Computed values

According to r2SCAN+rVV10, Pb4Sb2S5Te2 in R-3m (-2.4% uniaxial strain along [1-100]) has an avg. transverse strain ε_T of 0.785 %.
According to PBE, Sc3Al2N5 in R-3m (+0.75% uniaxial strain along [11-20]) has an avg. transverse strain ε_T of -0.158 %.
According to PBE, SnSi₅C₆ in P3m1 (+1.6% axial strain in the [0001] direction) has an avg. transverse strain ε_T of -0.156 %.
At the r²SCAN level, CeCdCuO₄ in I4mm (+1% axial strain in the [110] direction) shows an avg. transverse strain ε_T of -0.268 %.
At the PBE level, LiNbO3-type LiTaO₃ (-0.75% axial strain in the [112̄0] direction) shows an avg. transverse strain ε_T of 0.153 %.
At the PBEsol level, Mn₂As in P4/nmm (+1.2% axial strain in the [110] direction) shows an avg. transverse strain ε_T of -0.250 %.
At the PBEsol level, Ge₃Si in P3m1 (-1.5% axial strain in the [0001] direction) shows an avg. transverse strain ε_T of 0.219 %.
At the PBEsol level, CuGaS₂ in P4/mmm (+2% axial strain in the [001] direction) shows an avg. transverse strain ε_T of -0.468 %.
According to PBE, LaGdO₂S in P3m1 (+1.5% axial strain in the [112̄0] direction) has an avg. transverse strain ε_T of -0.458 %.
At the PBEsol level, GeSi₂ in P3m1 (+2% axial strain in the [0001] direction) shows an avg. transverse strain ε_T of -0.321 %.
At the PBEsol level, Zr₂AgCuSi₄ in P4̄m2 (-0.5% axial strain in the [110] direction) shows an avg. transverse strain ε_T of 0.123 %.
At the r²SCAN level, Si₅CGe₄ in R3m (+1% axial strain in the [11̄00] direction) shows an avg. transverse strain ε_T of -0.225 %.
At the PBE level, Li₂MnV₃O₈ in R3m (-0.5% axial strain in the [0001] direction) shows an avg. transverse strain ε_T of 0.113 %.
At the PBEsol level, PbSn₂Se₃ in P3̄m1 (-4.5% axial strain in the [0001] direction) shows an avg. transverse strain ε_T of 1.664 %.
According to PBEsol, Mn₄Te₃Se in R3̄m (+0.75% axial strain in the [0001] direction) has an avg. transverse strain ε_T of -0.242 %.
According to PBEsol, NaSr₂SiI in P4mm (-2% axial strain in the [001] direction) has an avg. transverse strain ε_T of 0.066 %.
According to PBE, tetragonal zircon BiVO₄ in I4₁/amd (+1.2% axial strain in the [110] direction) has an avg. transverse strain ε_T of -0.508 %.
According to PBE, chalcopyrite CuInSe2 in I-42d (-3% uniaxial strain along [001]) has an avg. transverse strain ε_T of 1.191 %.
According to PBEsol, TiTaC₂ in R3̄m (+2% axial strain in the [0001] direction) has an avg. transverse strain ε_T of -0.447 %.
At the PBE level, In₂GaAlO₆ in R3 (+1.5% axial strain in the [0001] direction) shows an avg. transverse strain ε_T of -0.336 %.